Computed values

1. K3ClBr2 [No. 164], at a pressure of 2 GPa: r²SCAN+D4 lowest optical phonon at the zone centre (negative if imaginary) 72.38 cm⁻¹, mean electronic relative permittivity 2.503, long-wavelength refractive index (mean over directions) 1.582, birefringence (extraordinary less ordinary index) -0.002
2. PbTi [No. 63]: GGA-PBEsol lowest optical phonon at the zone centre (negative if imaginary) 36.02 cm⁻¹
3. Mg2Sn2P3As [C2], +0.75% biaxial strain in the (001) plane: GGA-PBEsol lowest optical phonon at the zone centre (negative if imaginary) 73.63 cm⁻¹
4. ZrTe [P4/nmm], +2.4% biaxial strain in the (001) plane: r²SCAN+D3(BJ) (remark: doubtful) lowest optical phonon at the zone centre (negative if imaginary) 31.64 cm⁻¹
5. InPt2Sc [No. 123]: SOGGA lowest optical phonon at the zone centre (negative if imaginary) 93.57 cm⁻¹
6. In4P2AsSb [No. 156]: vdW-DF2 lowest optical phonon at the zone centre (negative if imaginary) 29.94 cm⁻¹
7. LiNbPtCd [F-43m]: LDA lowest optical phonon at the zone centre (negative if imaginary) 175.8 cm⁻¹
8. AuAgCu [Imm2]: SevenNet-l3i5 (machine-learned potential) (remark: doubtful: it relaxed to a cell whose proportions differ from the given one's by over 8%) lowest optical phonon at the zone centre (negative if imaginary) 84.72 cm⁻¹
9. NbTaNa2O6 [No. 44]: GGA-PBEsol lowest optical phonon at the zone centre (negative if imaginary) -115.6 cm⁻¹, mean electronic relative permittivity 5.242, long-wavelength refractive index (mean over directions) 2.289
10. CsBiSTe [R3m]: HSE06 lowest optical phonon at the zone centre (negative if imaginary) 35.19 cm⁻¹
11. Pt2Si [No. 139], (100) biaxial strain, ε = +2.4%: HSE06 lowest optical phonon at the zone centre (negative if imaginary) 125.1 cm⁻¹
12. Ta4Ti [No. 166], (0001) in-plane biaxial strain of -3.6%, no out-of-plane cell relaxation: HSE06 lowest optical phonon at the zone centre (negative if imaginary) 94.77 cm⁻¹